DFT results

oxidative addition reaction Ni(CO)₃ + CH₃CH₂I → Ni(C₂H₅)I(CO)₃ in the gas phase by transition-state theory with Eckart tunneling on CCSD(T)//ωB97X-D3(BJ) (remark: the same calculation in ωB97M-V missed its lab check on rates; may be far slower at low pressure; backside and radical paths weren't searched; its basis overbinds saddles with such heavy atoms, so the barrier is probably too low) => log₁₀ of the rate coefficient in cm³ molecule⁻¹ s⁻¹ at 100 °C in the high-pressure limit -24.7, log₁₀ of the rate coefficient in cm³ molecule⁻¹ s⁻¹ at 200 °C in the high-pressure limit -22.6, log₁₀ of the rate coefficient in cm³ molecule⁻¹ s⁻¹ at 300 °C in the high-pressure limit -21.2, log₁₀ of the rate coefficient in cm³ molecule⁻¹ s⁻¹ at 400 °C in the high-pressure limit -20.1
gas-phase oxidative addition Pt(CH3)2(cod) + SiH4 → PtH(SiH3)(CH3)2(cod), cod: 1,5-cyclooctadiene by transition-state theory with Eckart tunneling on r²SCAN-D4//ωB97X-D3(BJ) (remark: the same calculation in ωB97M-V missed its lab check on rates; may be far slower at low pressure) => log₁₀ of the rate coefficient in cm³ molecule⁻¹ s⁻¹ at 100 °C in the high-pressure limit -22.8, log₁₀ of the rate coefficient in cm³ molecule⁻¹ s⁻¹ at 200 °C in the high-pressure limit -20.9, log₁₀ of the rate coefficient in cm³ molecule⁻¹ s⁻¹ at 300 °C in the high-pressure limit -19.7, log₁₀ of the rate coefficient in cm³ molecule⁻¹ s⁻¹ at 400 °C in the high-pressure limit -18.7